Calculated properties

r2SCAN-D4/SMD//B3LYP-D4 gives Si-N bond scission by aqueous NH₃ in Si(NH₂)₃-NH₂ (a model cluster for Si3N4) (1 M etchant, 3 more waters treated explicitly, associative channel) (remark: this method missed its lab check; in ωB97M-V/SMD it lies below a neighboring minimum, so is no barrier from that side) a Gibbs energy of the fourth transition state relative to the separated reactants (Si-N breaks, 25 °C) of 50.9 kJ/mol.
PBE0-D3(BJ)/SMD//B3LYP-D4 gives the aqueous cleavage of the Si-N bond of Si(NH2)2-NH in the ring Si(NH2)2NH(SiH2NH)3 (a cluster model of silicon nitride) by water (helped by H3PO4) (3 further explicit waters, etchant at 1 mol/L, associative path) (remark: this method missed its lab check; in ωB97M-V/SMD it lies below a neighboring minimum, so is no barrier from that side) a Gibbs energy of the fourth transition state relative to the separated reactants (H transfer, 25 °C) of -31.5 kJ/mol.
LC-ωPBE-D3(BJ)/SMD//B3LYP-D4 gives H₂PO₄⁻-promoted Si–O bond hydrolysis of the SiO₂ cluster model Si(OSiH₃)₃-OH in water (1 M etchant, 3 more waters treated explicitly, associative channel) (remark: this method missed its lab check) a Gibbs energy of the fourth transition state relative to the separated reactants (Si-O breaks, 25 °C) of 58.8 kJ/mol and a Gibbs energy of the product complex relative to the separated reactants (25 °C) of 20.0 kJ/mol.
r2SCAN-D4/SMD//B3LYP-D4 predicts that Si-N bond scission by aqueous H₃PO₄ in Si(NH₂)₂(OH)-NHSiH₃ (a model cluster for Si3N4) (+1 explicit H2O, [etchant] = 1 M, associative route) (remark: this method missed its lab check; no saddle was found, so a constrained structure stands in for it) has a Gibbs energy of the fourth transition state relative to the separated reactants (Si-N breaks, 25 °C) of -45.7 kJ/mol.
LC-ωPBE-D3(BJ)/SMD//B3LYP-D4 predicts that Si–Si bond cleavage in the SiGe cluster model SiF₃-Si(SiH₃)(GeH₃)₂ by F⁻ in aqueous solution (1 M etchant, 3 more waters treated explicitly, associative channel) (remark: this method missed its lab check; in ωB97M-V/SMD it lies below a neighboring minimum, so is no barrier from that side) has a Gibbs energy of the fourth transition state relative to the separated reactants (H transfer, 25 °C) of 23.2 kJ/mol.